Simulation summary

Calculations on GeH3Cl in Cmc21 with r2SCAN+D4 yield a formation energy from the elements of -0.25 eV per atom.